GaSe (Pnnm) | r²SCAN+D4 | lowest optical phonon at the zone centre (negative if imaginary): 51.87 cm⁻¹ | mean electronic relative permittivity: 7.560 | long-wavelength refractive index (mean over directions): 2.749; vs measured: GaSe (phase not stated): electronic permittivity 6.55, refractive index 3 (at 514 nm, coarsely rounded value)
wurtzite BeTe (P63mc), at 4 GPa | GFN1-xTB (tight binding) | lowest optical phonon at the zone centre (negative if imaginary): 85.52 cm⁻¹
GaAlN₂ (P4/mmm), external pressure of 3 GPa | WC | lowest optical phonon at the zone centre (negative if imaginary): 236.2 cm⁻¹
ReIr₅ (Cmmm), (001) plane strained biaxially by -1.5% | hybrid DFT (HSE06) | lowest optical phonon at the zone centre (negative if imaginary): 102.1 cm⁻¹